Computed values

Task: estimate the TASK result for Zn2Cd6S7Se [P3m1].
Answer: calculated smallest direct gap 2.199 eV

Task: estimate the DFT (PBEsol) result for orthorhombic K4Li2AlGaP4 [I222] (at 4 GPa).
Answer: calculated smallest direct gap 1.946 eV

Q: What does evGW0@r²SCAN give for rhombohedral ScGaN2 [R-3m]?
A: The calculated smallest direct gap is 4.277 eV.

Q: What does evGW0@r²SCAN give for tetragonal BaMoSe4 [I41/a]?
A: The calculated smallest direct gap is 1.949 eV.

Q: What does DD-r²SCANH give for triclinic C10H4O2Se4 [P-1] (lattice parameters set to C10H4O2S4 values)?
A: The calculated smallest direct gap is 1.936 eV.

Q: What does r²SCAN+D3(BJ) give for tetragonal RuBi4Br2 [I4/m] (+3% biaxial strain parallel to (110)) (remark: doubtful: the cells may differ in a second way, such as a distortion that only some of them made, so their differences needn't come from the stated change)?
A: The calculated smallest direct gap is 0.981 eV.

Task: estimate the vdW-DF result for orthorhombic Mg2MoO5 [Cmcm] (at 10 GPa).
Answer: calculated smallest direct gap 2.080 eV

Q: What does DFT-LDA give for monoclinic Se2S [P21] (-2.4% biaxial strain parallel to (001))?
A: The calculated smallest direct gap is 1.531 eV.

Task: estimate the MS2 result for orthorhombic In2Al3P4Sb [Imm2].
Answer: calculated smallest direct gap 1.360 eV

Q: What does GW (G₀W₀@PBEsol) give for monoclinic HfGeO4 [Cm]?
A: The calculated smallest direct gap is 5.151 eV.

Q: What does hybrid DFT (HSE06) give for Pb2TeS [P4/mmm]?
A: The calculated smallest direct gap is 0.487 eV.

Q: What does DD-r²SCANH give for orthorhombic CaB2O4 [Cccm]?
A: The calculated smallest direct gap is 9.252 eV and the median energy of the optical transitions is 17.65 eV.

Q: What does HSE03 give for trigonal InYAl2N4 [P3m1]?
A: The calculated smallest direct gap is 2.207 eV.

Q: What does hybrid DFT (HSE06) give for tetragonal Hf2ZrNi4As4 [I-42m]?
A: The calculated smallest direct gap is 1.163 eV and the hole mass (harmonic mean over directions) is 0.333 m_e.

Q: What does hybrid DFT (HSE06) give for rhombohedral Cd4Hg3Se3Te4 [R3m]?
A: The calculated smallest direct gap is 0.385 eV.

Task: estimate the hybrid DFT (HSE06) result for orthorhombic InAl3As3P [Amm2].
Answer: calculated smallest direct gap 1.837 eV and median energy of the optical transitions 5.215 eV

Task: estimate the DFT (PBEsol) result for tetragonal FeIn3 [P42/mnm].
Answer: calculated smallest direct gap 0.316 eV

Q: What does HSE06+D3 give for monoclinic HgN3 [P21/c] (at 1 GPa)?
A: The calculated smallest direct gap is 3.443 eV.

Task: estimate the DFT-LDA result for monoclinic Ba4Ca2SnGeTe8 [C2/m] ([001]–[010] shear strain: +4.5%).
Answer: calculated smallest direct gap 1.548 eV

Task: estimate the rev-vdW-DF2 result for monoclinic ZrSe3 [P21/m] (biaxially strained by +3% in the (001) plane, cell otherwise fixed).
Answer: calculated smallest direct gap 0.818 eV

Q: What does HSE06+D3(BJ) give for C4H3F2N [Pbca]?
A: The calculated smallest direct gap is 4.678 eV.

Task: estimate the DFT (r2SCAN) result for orthorhombic Tl2PdF3Cl [Amm2].
Answer: calculated smallest direct gap 1.835 eV

In experiments on GaN (2H, P63mc), the band gap is 3.39 eV (direct).
Q: What does LDA (VWN) give for rock-salt GaN [Fm-3m]?
A: The calculated smallest direct gap is 2.827 eV.

Q: What does DFT (PBEsol) give for SrBiPO6 [P312]?
A: The calculated smallest direct gap is 1.596 eV.